DFT results

Crystal; Case; Method; Remark; Thermodynamic transition level ε(+2/+1) relative to the valence band maximum of amorphous In₂O₃ [eV]
an O vacancy with 2 Al in place of 2 Hf beside it near the interface of amorphous HfO2 on amorphous In2O3; 0.0 Å into the amorphous HfO2 from interface 1; HISS; "one site in one model; a metastable level in HSE06; the same calculation in HSE06 missed its lab check"; 2.86